First-principles data

amorphous Al2O3 with 7.2 F per nm², surface Al atom (bonded to F and 3 O, and to C of the adsorbate; 1.4 Å below the adsorbate-free surface's top heavy atom) beside intact adsorbed AlMe3, coverage 0.90 per nm²
functional: r2SCAN ΔSCF on r2SCAN+rVV10 geometries
remark: its lab check passed, but had no case like this; one small patch, and a learned potential made the glass; the surface is metastable, as it has a lower form; partly dissociated, with a bond stretched by over 18%; at best metastable, as a reacted form is lower; a bond of the surface opens
Al 2p3/2 chemical shift referenced to the substrate's own Al 2p3/2 line: -0.06 eV
Al 2p3/2 BE shift from the substrate line (initial-state part only): -0.01 eV
final-state relaxation term in BE(Al 2p3/2) − BE(substrate Al 2p3/2): -0.05 eV